Calculated properties

Task: estimate the r2SCAN+rVV10 result for Rb2PbO3 in Cmc2_1, no. 36.
Answer: E_form -1.40 eV atom⁻¹

Task: estimate the r2SCAN result for Mn4FeAl5 in P4/mmm, no. 123.
Answer: incompressibility 105 GPa